Calculated properties

[r2SCAN+rVV10 with HSE06 band edges] Ga₂GeTe (I4̄2d), germanium vacancy: no. of unpaired e⁻ (charge 0) = 0.00, no. of unpaired e⁻ (charge -1) = 1, no. of unpaired e⁻ (charge -2) = 0.00
[DFT (r2SCAN)] (001) SmPd₂Ge₂ surface (I4/mmm), Ge-terminated, with 2 Pd beneath: WF = 4.51 eV